First-principles data

| Compound | Case | Theory | Remark | Result |
|---|---|---|---|---|
| amorphous InGaO_x (In/Ga = 1/5) | O atom (bonded to 1 In and 3 Ga; 2.41 Å from the defect) at interstitial H (charge -1; as a hydroxyl; nearest metals Ga at 2.5 Å, In at 2.7 Å, Ga at 2.7 Å, Ga at 2.9 Å and Ga at 2.9 Å) | LAK on r2SCAN geometries | such values missed their lab check; a learned potential made the glass; metals trap two of the electrons, and in HSE06 such forms are almost never as stable as charge +1; the sign means little, as η is near 1 | quadrupole coupling C_Q of ¹⁷O 2.12 MHz |
| In-Ga-Zn oxide (amorphous, 2:3:1 metal atomic ratio) | O atom (bonded to 1 In and 2 Ga; 3.82 Å from the defect) at an O vacancy (charge +2; the missing O was bonded to 1 In and 2 Ga; nearest metals In at 2.0 Å, Ga at 2.3 Å, Ga at 2.5 Å, Ga at 3.5 Å and Ga at 3.7 Å) | HSE06 on r2SCAN geometries | such values missed their lab check; a learned potential made the glass; includes a lasting rearrangement of the glass | quadrupole coupling C_Q of ¹⁷O 4.92 MHz |
| amorphous InGaO_x (In/Ga = 3/1) | O atom (bonded to 2 In and 1 Ga; 2.06 Å from the defect) at an O vacancy (charge +2; the missing O was bonded to 2 In and 2 Ga; nearest metals Ga at 2.3 Å, In at 2.3 Å, Ga at 2.4 Å, In at 2.6 Å and Ga at 3.4 Å) | r2SCAN | such values missed their lab check; a learned potential made the glass; includes a lasting rearrangement of the glass | quadrupole coupling C_Q of ¹⁷O 6.42 MHz; field-gradient asymmetry η 0.58 |
| amorphous Ga-Zn oxide (Ga:Zn = 2:1) | O atom (bonded to 3 Ga at 1.81 to 1.97 Å), defect-free, quenched sample 8 | LAK on r2SCAN geometries | such values missed their lab check; a learned potential made the glass | quadrupole coupling C_Q of ¹⁷O 4.25 MHz |
| amorphous GaZnO_x (Ga/Zn = 1/1) | O atom (bonded to 1 Ga and 2 Zn; 3.17 Å from the defect) at an O vacancy (charge +2; the missing O was bonded to 4 Zn; nearest metals Zn at 1.8 Å, Zn at 2.1 Å, Zn at 2.4 Å, Zn at 2.5 Å and Ga at 3.0 Å) | LAK on r2SCAN geometries | such values missed their lab check; a learned potential made the glass | quadrupole coupling C_Q of ¹⁷O 4.37 MHz |
| amorphous In-Zn oxide (In:Zn = 1:2) | O atom (bonded to 1 In and 3 Zn; 2.72 Å from the defect) at an O vacancy holding one H (charge -1; as H on metal; the missing O was bonded to 3 In and 2 Zn; nearest metals In at 1.8 Å, Zn at 2.1 Å, In at 2.3 Å, In at 2.8 Å and Zn at 2.9 Å) | LAK on r2SCAN geometries | such values missed their lab check; a learned potential made the glass; it may ionize in a larger cell; metals trap two of the electrons, and in HSE06 such forms are almost never as stable as charge +1; the sign means little, as η is near 1 | quadrupole coupling C_Q of ¹⁷O -1.32 MHz |
| amorphous InZnO_x (In/Zn = 2/1) | O atom (bonded to 3 In at 2.05 to 2.09 Å), non-defective cell, melt-quench realization 7 | r2SCAN with semicore states | such values missed their lab check; a learned potential made the glass | quadrupole coupling C_Q of ¹⁷O 2.99 MHz |
| amorphous In-Ga-Zn oxide (In:Ga:Zn = 3:2:1) | O atom (bonded to 1 In, 2 Ga and 1 Zn; 3.60 Å from the defect) at interstitial H (charge -1; as H on metal; nearest metals In at 1.8 Å, In at 1.9 Å, Ga at 2.9 Å, Ga at 3.0 Å and Ga at 3.1 Å) | LAK on r2SCAN geometries | such values missed their lab check; a learned potential made the glass; usually not the lowest form at this charge; includes a lasting rearrangement of the glass | quadrupole coupling C_Q of ¹⁷O -1.12 MHz |